When monoclinic MnGe₂Se₄ [C2/m] is calculated with r2SCAN+rVV10, the bulk modulus is 29 GPa.